Simulation summary

Calculations on Mg_{In} in InAl₇N₈ (indium aluminum nitride) [Cm, No. 8] (chemically ordered alloy) with DD-RSH-CAM yield a distance from the Mg atom to its nearest neighbour, N (charge 0) of 1.98 Å, a displacement of the Mg atom from the lattice site (charge 0) of 0.07 Å, a distance from the Mg atom to its nearest neighbour, N (charge -1) of 2.01 Å and a displacement of the Mg atom from the lattice site (charge -1) of 0.02 Å.
With r2SCAN+rVV10, we obtain for Al(iPr)3 adsorbed on bare Cu(111) (non-dissociative adsorption, θ = 0.67 nm⁻²) (remark: some Bader basins are ill defined) a net Bader charge on the adsorbate of 0.21 e.
With r²SCAN, we obtain for the three-layer twin on (111) in indium monophosphide [F4̄3m, No. 216] (for the pair of interfaces, repeat distance 51 Å) (remark: not checked against measurements; a shift away from the gap comes only from the repetition) a theoretical band gap narrowing of -0.005 eV, a valence band edge relative to the perfect crystal's of 0.008 eV and a conduction band edge relative to the perfect crystal's of 0.013 eV.
Calculations on an O atom (bonded to 2 In, 1 Ga and 1 Zn at 1.99 to 2.15 Å) in non-crystalline In–Ga–Zn oxide with [In]:[Ga]:[Zn] = 2:1:1 (defect-free, melt-quenched sample 1) with LAK on r2SCAN geometries (remark: such values missed their lab check; a learned potential made the glass) yield a quadrupole coupling C_Q of ¹⁷O of 0.53 MHz.
With optB88-vdW//rev-vdW-DF2, we obtain for CCHC adsorbed on Ir(111) (remark: the same calculation in rev-vdW-DF2 missed its lab check) a formation energy (against CH4(g) and H2(g)) of 3.97 eV.
With optB88-vdW//r2SCAN+rVV10, we obtain for the reaction Ru(cymene)(chd) → Ru(cymene)* + chd* (Ru(cymene)(chd) = (1,3-cyclohexadiene)(p-cymene)ruthenium) at a full inhibitor layer of (dimethylamino)trimethylsilane (bound by SiMe3(NMe2) → SiC5H14N* + ½ H2; 1.9 per nm²), less one molecule per cell, on bare Ru(0001) surface (A = 1.57 nm² per cell) (remark: not checked against measurements; a spectator ligand has slipped on or left its metal; an unconfirmed saddle) a transition-state energy (relative to the separated reactants) of -0.64 eV, an activation barrier (from the adsorbed state) of 1.10 eV and a shift of the transition-state energy by the inhibitor (inhibited less uninhibited surface, each at its best site) of 1.42 eV.
Calculations on dissociative electron attachment to gas-phase SbF₃ yielding SbF₂⁻ + F with CCSD(T)//ωB97X-D3(BJ) (remark: not checked against measurements) yield a thermochemical threshold energy at 0 K of 3.65 eV.
With HSE06 ΔSCF on r2SCAN+rVV10 geometries, we obtain for a surface Si atom (bonded to 3 O, and to O of the adsorbate; 1.5 Å below the adsorbate-free surface's top heavy atom) beside reacted MeSO3H (split into CH3O3S (on Si) and H (on O)) on SiO₂ (amorphous, dried, strained and exposed Si, free OH: 1.4/nm²) (coverage = 0.69/nm2) (remark: its lab check passed, but had no case like this; one small patch, and a learned potential made the glass; the surface is metastable, as it has a lower form; other products may be lower) a core-level Si 2p3/2 binding energy (from the vacuum level of the adsorbate-free surface, calibrated to one measured line) of 109.42 eV and a core-level Si 2p3/2 binding-energy shift (relative to the substrate's own line) of 0.57 eV.
Calculations on wurtzite Al₀.₆₇Sc₀.₃₃N with 8.33% Mg and 8.33% Hf on the cation sublattice (zero stress, single Al₂₄Sc₁₆Hf₄Mg₄N₄₈ SQS, homogeneous polarization switching via the nonpolar h-BN-like phase) with r²SCAN (remark: the same calculation in r2SCAN+rVV10 missed its lab check; real films switch at far lower fields) yield an intrinsic coercive field from the path's steepest slope (forward) of 6.3 MV/cm and an intrinsic coercive field from the path's steepest slope (backward) of 4.7 MV/cm.
Calculations on tetragonal (P42/nmc) HfO2 with In on 6.25% of the cation sites and compensating vacancies on 1.56% of the O sites (clamped to the polar phase's (001) plane at -2% biaxial strain, in its own lowest orientation, one quasi-random Hf30In2O63 cell) with r2SCAN+rVV10 (remark: not checked against measurements; the tetragonal cell is distorted, and is tetragonal only on average) yield a theoretical band gap (counting any defect levels) of 4.13 eV.
With rev-vdW-DF2, we obtain for the reaction Al(C2H5)2(Cp)* → Al(C2H5)2* + (Cp)* on Al-terminated θ-CuAl2(001) a Al-C distance in the transition state (breaking bond) of 2.24 Å, a magnitude of the transition state's imaginary frequency (rigid slab) of 70 cm-1, a net Bader charge on the adsorbate in the transition state of -1.70 e and a zero-point correction to the forward barrier of -0.02 eV.
With DD-r2SCAN, we obtain for a vacancy of Si next to interstitial H in diamond cubic Si [Fd-3m] (net spin 0 μB at charge +1 and 1 μB at charge 0) (remark: the carrier changes its orbital on the way; from an extrapolated curve; such barriers missed their lab check, and real ones can be far lower) a classical capture barrier from the configuration-coordinate curves (electron capture at charge +1) of 1.42 eV.